Simulation summary

Calculations on orthorhombic TiAuIn intermetallic in #63 with r2SCAN+D3(BJ)+SOC yield a volume of 18.0 Å^3/atom.